Computed values

crystal; space group; system; method; shortest In–As bond length at peak stress among bonds present in the unstrained crystal [Å]; maximum In–As bond length at peak stress (bonds as defined in the unstrained crystal) [Å]
InAs; F-43m; under a constant hydrostatic pressure of 8 GPa, in shear on (111) along [11-2], other stresses relaxed, stress and strain counted from the hydrostatic state; r2SCAN meta-GGA; 2.55; 2.58